Calculated properties

Calculations on the band of the bend of OH bonded to Ga and In (the 3rd highest in wavenumber of 3 such; 2 modes per cell) on amorphous InGaZnO4 with 6.9 OH per nm² (1.2 nm² cell) with r2SCAN+rVV10 (remark: not checked against measurements; one small patch, and a learned potential made the glass) yield an I_IR per cell (E ⊥ surface) of 8.4 km/mol. With PBEsol, we obtain for the band of the O-H stretch of weakly hydrogen-bonded OH bonded to Si (2 modes per cell) at the reacting site before the step O-H* + SiMe3Cl → O-SiMe2Cl* + CH4 on α-cristobalite SiO2(101) with 4.9 single silanols per nm² (1.6 nm² cell) (remark: not checked against measurements) an I_IR per cell (E ⊥ surface) of 29 km/mol.